Computed values

crystal	experiment	method	G [GPa]	elastic modulus [GPa]
alpha-quartz GeO₂	GeO2 (amorphous): Young's modulus = 43 GPa; GeO2 (rutile, P42/mnm): shear modulus = 150.9 GPa (293 K, Hill average of single-crystal elastic constants, ultrasonic pulse)	r2SCAN meta-GGA	27	67